Computed values

bare monoclinic ZrO2(-111), N atom (bonded to 2 C and Si) of intact adsorbed SiH3(NiPr2), coverage 0.75 per nm²
functional: r²SCAN+rVV10
min. N-C bond distance: 1.49 Å
longest N–C bond length: 1.50 Å
N–Si bond length: 1.76 Å
height above the topmost non-hydrogen atom of the adsorbate-free surface: 1.8 Å